Computed values

1. spinel GeCu2O4, phosphorus substitutional on copper (PCu), on 1 of 8 sublattice sites: PBEsol (remark: doubtful: it relaxed to a cell whose proportions differ from the given one's by over 8%) calculated energy of the lowest unoccupied state relative to the highest occupied state 0.000 eV
2. orthorhombic K2PdF3Cl in Amm2, #38, neutral missing palladium atom (VPd), 28-atom supercell: DD-r2SCANH calculated energy of the lowest unoccupied state relative to the highest occupied state 2.846 eV, net spin magnetisation per cell 2 μB, maximum local spin moment 0.604 μB
3. Ti4PdS8 in I-4m2, neutral Pd-on-Ti antisite, 26-atom cell: vdW-DF3-opt1 calculated energy of the lowest unoccupied state relative to the highest occupied state 0.000 eV
4. monoclinic Pb4Cd2SnTe7 in Cm, #8: SG4 calculated energy of the lowest unoccupied state relative to the highest occupied state 0.000 eV
5. triclinic MgSnSb in P1, #1, neutral missing magnesium atom (VMg) (site 1 of 2), 24-atom supercell: HSE06 calculated energy of the lowest unoccupied state relative to the highest occupied state 0.000 eV
6. monoclinic In2Ga3AsSb4 in Cm, #8, neutral gallium antisite on the indium site (GaIn) (next to 3 As and 1 Sb), 30-atom supercell: HSEsol calculated energy of the lowest unoccupied state relative to the highest occupied state 0.068 eV
7. monoclinic SnSi2N4 in Cc, #9, neutral missing tin atom (VSn), 28-atom supercell: HSE06 calculated energy of the lowest unoccupied state relative to the highest occupied state 1.661 eV, net spin magnetisation per cell 4 μB, maximum local spin moment 0.607 μB
8. In7NiSe8 in Cm, far pair: HISS calculated energy of the lowest unoccupied state relative to the highest occupied state 0.192 eV, net spin magnetisation per cell 2 μB, maximum local spin moment 1.170 μB
9. orthorhombic In4Ga4As3Sb5 in Pmm2, #25, sulfur substitutional on antimony (SSb) (site 2 of 5), on 1 of 10 sublattice sites: HSE06 calculated energy of the lowest unoccupied state relative to the highest occupied state 0.000 eV
10. monoclinic Sn7Si5 in Pm, #6, phosphorus substitutional on silicon (PSi) (site 4 of 5), on 1 of 10 sublattice sites: HSE06 calculated energy of the lowest unoccupied state relative to the highest occupied state 0.000 eV
11. cubic tin(IV) sulfide (SnS2) in Fd-3m, #227, iron substitutional on tin (FeSn), 25% Fe substitution: HSE06 calculated energy of the lowest unoccupied state relative to the highest occupied state 0.697 eV, net spin magnetisation per cell 2 μB, maximum local spin moment 2.502 μB
12. trigonal caesium tellurite (Cs2TeO3) in P3, #143, antimony substitutional on tellurium (SbTe), on 1 of 6 sublattice sites: DD-r2SCANH calculated energy of the lowest unoccupied state relative to the highest occupied state 3.790 eV, net spin magnetisation per cell 1 μB, maximum local spin moment 0.224 μB